Crystal, Space group, Case, Theory, Remark, Result
amorphous In-Zn-O with In:Zn = 1:5, -, "O atom (bonded to 4 Zn; 3.65 Å from the defect) at interstitial H (charge -1; as H on metal; nearest metals Zn at 1.7 Å, Zn at 1.7 Å, Zn at 1.7 Å, Zn at 3.3 Å and Zn at 3.4 Å)", LAK on r²SCAN geometries, such values missed their lab check; a learned potential made the glass; usually not the lowest form at this charge, C_Q(¹⁷O) 3.24 MHz
"solid Os(C11H17)(C7H5F6) (C11H17 has SMILES CCc1c(C)c(C)[c-](C)c1C, C7H5F6 has SMILES C=C(C=C([CH2-])C(F)(F)F)C(F)(F)F)", -, "molecular crystal (space group P21, 2 formula units/primitive cell), hypothetical packing transplanted from the Ru analogue", rev-vdW-DF2, -, D_calc 2.079 g/cm³; unique-axis lattice constant 13.416 Å
N_O defect in a-In-Ga-O (In/Ga = 1/5), -, "at the position of a host O atom formerly bound to Ga (1.84 Å), Ga (1.90 Å) and Ga (1.98 Å)", DD-PBE0, "a learned potential made the glass; not checked against measurements, and a related check on crystals missed; one site in one model; includes a lasting rearrangement of the glass", reaction energy ΔE for V_O (charge +2) + ½N2 → filled site (charge -1) with EF at the conduction band minimum (negative if favourable) -1.35 eV
TiN, Fm-3m, "uniaxial strain ⊥ (111), zero transverse strain", RPBE, past the first instability in r2SCAN, true tensile stress σ at ε = 12% 45.5 GPa
perovskite (BaTiO3)_8 containing 1 Ba-site Ca and 1 Ti-site Hf, -, "one stress-free SQS supercell, R3m symmetry, apc ≤ bpc ≤ cpc", PBEsol on r²SCAN+rVV10 geometries, not checked against measurements, mean Z*aa(O) -2.96 e; mean O BEC along b -2.96 e; mean oxygen Born dynamical charge along c -2.96 e
Ir(111) (clean surface), -, "Si atom (bonded to 4 Br, and to Ir of the surface) of intact adsorbed SiBr4, adsorbate coverage of 0.98 per nm²", r²SCAN+rVV10, "at best metastable, as a reacted form is lower", shortest Si–Br bond length 2.29 Å; longest Si–Br bond 2.53 Å; interatomic distance of the Si-Ir bond (adsorbate to substrate) 2.34 Å; z − z(top heavy atom of the adsorbate-free surface) 2.4 Å
amorphous In-Ga oxide (In:Ga = 1:1), -, "Ga atom (bonded to 4 O; to 5 O without the defect; 2.41 Å from the defect) at an O vacancy (charge +2; the missing O was bonded to 3 In and 1 Ga; nearest metals In at 2.3 Å, Ga at 2.4 Å, In at 2.6 Å, In at 2.8 Å and In at 3.8 Å)", r²SCAN, such values missed their lab check; a learned potential made the glass, ⁷¹Ga NMR quadrupolar coupling parameter C_Q 24.0 MHz; electric-field-gradient (EFG) asymmetry η 0.81
PtAl2, Fm-3m, "Br interstitial migration, lowest-energy state has Br occupying a Pt site with that Pt displaced, partial pressures of HBr and H2 both 1 bar, assuming dilute solution and no compound", PBEsol + harmonic transition-state theory on rescaled r²SCAN geometries and vibrations, "not checked against measurements; the lowest interstitial has a host atom off its site, which may take a high barrier to reach; in the undisturbed crystal it would dissolve less, bind to vacancies much more strongly and perhaps move faster; one saddle of the network is mostly a move of host atoms, with an assumed prefactor; reaching this path from the most stable site may cost more", base-10 logarithm of the permeability in atoms per meter per second at 100 °C -34.6; base-10 logarithm of the permeability in atoms per meter per second at 400 °C -11.2; base-10 logarithm of the permeability in atoms per meter per second at 800 °C -0.2
am-In2O3, -, "O atom (bonded to 3 In; to 4 In without the defect; 1.44 Å from the defect) at interstitial H (charge -1; as a hydroxyl; nearest metals In at 2.5 Å, In at 2.7 Å, In at 2.8 Å, In at 2.9 Å and In at 2.9 Å)", r²SCAN, "such values missed their lab check; a learned potential made the glass; it may ionize in a larger cell; metals trap two of the electrons, and in HSE06 such forms are almost never as stable as charge +1; includes a lasting rearrangement of the glass", C_Q(¹⁷O) 3.15 MHz; electric-field-gradient (EFG) asymmetry η 0.54
the reaction MoO2(acac)2* → MoO2(acac)* + acac* on Mo(110) precovered with 9.1 NH per nm², -, "1.75 nm² cell, acac: acetylacetonate", RPBE//rev-vdW-DF2, "the layer rearranges into a higher form than its reference, and a lower one may exist; the layer has a lower arrangement that the search missed; the barrier may be too high, as the path starts above the reactants' lowest state; only an estimate, as no saddle converged", barrier height from the adsorbed reactant to the transition state 2.11 eV
quartz (SiO2), P3_221, "Hf_Si–Cu_i complex, minimum-energy configuration at every charge state", DD-r²SCAN, not checked against measurements, "lowest principal elastic dipole moment at charge +1 and EF = Ev (positive sign: defect expands the lattice) 1.8 eV; elastic dipole P_mid (intermediate eigenvalue, positive for outward expansion of the crystal), charge +1, EF = VBM 4.6 eV; elastic dipole tensor, max. principal value (q = +1, EF at VBM, > 0 for expansion) 12.7 eV"
Ru, P6_3/mmc, "substitutional-interstitial W-H pair (W on the Ru site), 96-site cell, d_pair = 4.51 Å, 1 host neighbor in common, CN(H–Ru) = 6", r²SCAN, -, minimum H-Ru distance 1.91 Å
Al2O3/Si(001), -, O atom (bonded to 1 Si at 1.80 Å and 2 Al at 1.84 to 1.95 Å; 1.8 Å from the defect's centre; 1.6 Å into the amorphous Al2O3 from the interface) at a Si dangling bond (backed by two Si and one O) (charge +1; 0.1 Å into the Si from the interface) in a stack, PBEsol ΔSCF on HSE06 geometries, atoms' shifts narrowly missed their lab check; one small model of the interface, "O 1s chemical shift relative to the same atom in the absence of the defect 2.03 eV; O 1s ΔBE, initial-state part (with defect minus without, same atom) 2.70 eV; core-hole screening contribution to the O 1s shift with respect to the same atom in the absence of the defect -0.67 eV"
amorphous In-Ga-Zn-O (In:Ga:Zn = 2:1:1), -, "In atom (bonded to 6 O; 3.28 Å from the defect) at an O vacancy holding one H (charge -1; as H on metal; the missing O was bonded to 1 In, 1 Ga and 1 Zn; nearest metals Ga at 1.5 Å, In at 1.9 Å, Zn at 2.4 Å, Ga at 3.4 Å and Ga at 3.6 Å)", r²SCAN, "not checked against measurements; a learned potential made the glass; it may ionize in a larger cell; metals trap two of the electrons, and in HSE06 such forms are almost never as stable as charge +1; without the cell's charged background, about 0.2 eV higher per unit of positive charge; with the core hole its sign may differ", In 1s XPS binding energy shift (initial-state approximation) referenced to the mean of all In sites in the defect-free film 0.48 eV; defect-induced initial-state shift in the In 1s binding energy of the same atom 0.02 eV
As2Se3 in non-crystalline form, -, "reaction As-Se + HCl → As-Cl + H-Se of one molecule with one As-Se bond, attack on As bonded to 3 Se, cleaving one typical 2.41 Å bond to Se that bridges 2 As at 93°", r²SCAN on r²SCAN+rVV10 geometries, "barely checked against measurements; a learned potential made the glass; probably about 0.2 eV too low, to judge by coupled cluster on molecules; the highest of 2 saddles; next to no barrier is left with zero-point energy", activation energy relative to the molecule's lowest-energy state next to the bond 0.02 eV
amorphous Ga-Zn-O with Ga:Zn = 1:1, -, "O atom (bonded to 1 Ga and 2 Zn; 3.42 Å from the defect) at an O vacancy with one H 3.9 Å away (charge -1; as H on metal; the missing O was bonded to 3 Ga; the metals nearest to the vacant site are Ga at 1.3 Å, Ga at 1.5 Å, Zn at 1.8 Å, Zn at 3.2 Å and Zn at 3.3 Å)", HSE06 on r²SCAN geometries, such values missed their lab check; a learned potential made the glass; metals trap two of the electrons, C_Q(¹⁷O) 4.01 MHz
"ZnEt2 adsorbed on AlN(0001), with OH on three in four of the top Al atoms and H2O on the rest", -, "coverage 1.00 per nm², intact", rev-vdW-DF2//r²SCAN+rVV10, "not checked against measurements; the slab has an unscreened polarization field; the surface is metastable, as it has a lower form", "adsorption energy, negative when adsorption is favourable -0.45 eV"
elementary step SiHCl3* → SiHCl2* + Cl* on NbSi2(10-12) (Si termination) with N(CH3)2 pre-adsorbed at 3.9 per nm², -, 1.53 nm² surface supercell, harmonic transition-state theory on optB88-vdW//rev-vdW-DF2, "the same calculation in rev-vdW-DF2 missed its lab check on clean surfaces' barriers; the barrier may be too low, as DFT didn't follow the whole path", log10 kf(200 °C) in s⁻¹ -1.0; log10 kf(300 °C) in s⁻¹ 1.4; log10 kf(400 °C) in s⁻¹ 3.1; decadic logarithm of the reactive sticking coefficient at 300 °C in the absence of blocking by the layer -10.1
sapphire (Al2O3), -, "Ta_i defect, charge 0, spin 1/2, about C1 symmetry, nucleus: Al with 6 O at 1.83 to 2.05 Å, 2.96 Å from the atom with the most spin", HSE06, the isotropic part lacks core polarization, principal ²⁷Al hyperfine coupling of smallest magnitude 18.8 MHz; principal ²⁷Al hyperfine coupling of second-largest magnitude 19.1 MHz; largest-magnitude principal value of the ²⁷Al hyperfine tensor 20.6 MHz
BBr(OCH3)2 + CH3OH → B(OCH3)3 + HBr (gas-phase protonolysis), -, -, transition-state theory with Eckart tunneling on ωB97M-V//ωB97X-D3(BJ), "this method missed its lab check on rates; overstated, as the saddle lies below the reactants", "log10 per-collision reaction probability (HPL, 100 °C) -6.3; log10 per-collision reaction probability (HPL, 200 °C) -6.3; log10 per-collision reaction probability (HPL, 300 °C) -6.2; log10 per-collision reaction probability (HPL, 400 °C) -6.1"
CHNH2 adsorbed on Al-terminated NiAl(100), -, -, rev-vdW-DF2, this method missed its lab check, "formation energy relative to CH4(g), NH3(g) and H2(g) 0.25 eV"
Y atom inserted into amorphous Hf41Si11N48, -, "relaxed from the largest voids, site-averaged", RPBE on r²SCAN geometries, the same calculation in r2SCAN missed its lab check; a learned potential made the glass; some hops end in hardly any well; single hops understate the barrier to diffusion, "Em of the easiest single hop 1.30 eV; solution energy at the saddle point of the lowest-barrier hop, relative to bulk Y 1.35 eV"
amorphous In-Ga-Zn-O (In:Ga:Zn = 3:2:1), -, "36 In atoms, defect-free quenched configuration #4", r²SCAN, not checked against measurements; a learned potential made the glass, "initial-state In 1s core-level shift (CLS) from the mean binding energy of all In sites, averaged over the 14 with 5 O nearest neighbours 0.11 eV; initial-state In 1s core-level shift (CLS) from the mean binding energy of all In sites, averaged over the 20 with 6 O nearest neighbours -0.10 eV"
TaSi2, P6_222, Pd_Ta defect, PBEsol on r²SCAN geometries, not checked against measurements, "Pd impurity formation energy, referenced to bulk Pd and bulk Ta 1.81 eV"
amorphous In-Ga-O with In:Ga = 3:1, -, "Ga atom (bonded to 5 O; 3.39 Å from the defect) at interstitial H (charge -1; as H on metal; nearest metals In at 1.9 Å, In at 2.0 Å, Ga at 2.7 Å, In at 3.2 Å and In at 3.2 Å)", r²SCAN, "not checked against measurements; a learned potential made the glass; usually not the lowest form at this charge; includes a lasting rearrangement of the glass; without the cell's charged background, about 0.2 eV higher per unit of positive charge; with the core hole its sign may differ", Ga 1s XPS binding energy shift (initial-state approximation) referenced to the mean of all Ga sites in the defect-free film 0.23 eV; defect-induced initial-state shift in the Ga 1s binding energy of the same atom 0.03 eV
zinc-blende SiGe, -, "P_Si–F_i complex, an ordered alloy, charge 0, Cs symmetry, atom: the defect's F, with 1 Si as neighbours", r²SCAN, -, Einstein frequency along the stiffest axis (all other atoms fixed) 319 cm^-1; single-atom vibrational frequency along the axis of intermediate stiffness with all other atoms frozen 254 cm^-1; single-atom vibrational frequency in the softest direction with all other atoms frozen 243 cm^-1
gaseous propene, -, "C atom (bonded to H and 2 C), in the isolated-molecule limit", CCSD(T) with a fixed core hole on r²SCAN+rVV10 geometries, -, ΔEB(C 1s) relative to C bound to 4 H in CH4(g) -0.11 eV
amorphous In-Zn-O with In:Zn = 1:3, -, "Zn atom (bonded to 4 O; 3.92 Å from the defect) at an O vacancy with one H 3.2 Å away (charge -1; as H on metal; the missing O was bonded to 4 Zn; the metals nearest to the vacant site are Zn at 1.5 Å, Zn at 1.6 Å, Zn at 2.0 Å, Zn at 2.7 Å and Zn at 3.2 Å)", r²SCAN, "not checked against measurements; a learned potential made the glass; it may ionize in a larger cell; metals trap two of the electrons, and in HSE06 such forms are almost never as stable as charge +1; without the cell's charged background, about 0.2 eV higher per unit of positive charge; with the core hole its sign may differ", Zn 1s XPS binding energy shift (initial-state approximation) referenced to the mean of all Zn sites in the defect-free film -0.01 eV; defect-induced initial-state shift in the Zn 1s binding energy of the same atom -0.16 eV
amorphous In-Ga-Zn-O (In:Ga:Zn = 5:1:3), -, "O atom (bonded to 3 In; 3.82 Å from the defect) at interstitial H (charge -1; as a hydroxyl; nearest metals Zn at 2.3 Å, In at 2.6 Å, Ga at 2.8 Å, In at 2.9 Å and Zn at 3.0 Å)", HSE06 on r²SCAN geometries, "such values missed their lab check; a learned potential made the glass; it may ionize in a larger cell; metals trap two of the electrons, and in HSE06 such forms are almost never as stable as charge +1", C_Q(¹⁷O) 6.14 MHz
2H-MoS2, P63/mmc, "Cl on S's site next to N on S's site, 2H polytype, at the measured lattice, charge 0, C3v symmetry", PBEsol, -, "interatomic distance d_N–Mo from the defect N, averaged over 3 adjacent Mo atoms 1.989 Å"
NbC, Fm-3m, interstitial Mn, PBEsol on r²SCAN geometries, -, local magnetic moment on Mn 0 μ_B
Ni, Fm-3m, "free-standing 1.21 nm thick (100) film, 7 atomic layers", r²SCAN on rescaled PBEsol geometries, not checked against measurements, per-atom excess energy E_exc vs. bulk (0 K) 0.273 eV atom⁻¹; excess energy per unit nominal surface area at 0 K 2.53 J/m2